Simulation summary

Crystal  Theory  Energy difference ΔE with respect to the starting configuration [eV]
Si: the Si(001) surface with 1 Cl and 2 H added, structure 4fd27e  Ours   (PBEsol)  -1.13